DFT results

crystal  case  method  remark  ¹⁷O quadrupolar coupling constant C_Q [MHz]  η_Q
amorphous InGaZnO₄ generated with a cooling rate of 270 K/ps  O atom (bonded to 2 In and 1 Zn at 1.94 to 2.07 Å), defect-free, quenched sample 5  DFT-r2SCAN  such values missed their lab check; a learned potential made the glass  3.74  0.53